DFT results

Compound; Functional; Segregation energy at the most favorable site [eV]; Volume change per solute atom [Å^3]
P in Pt at 800 K; r2SCAN; -2.202; 1.052
Pt host with Se solute at T = 750 K; r2SCAN; -1.303; 3.979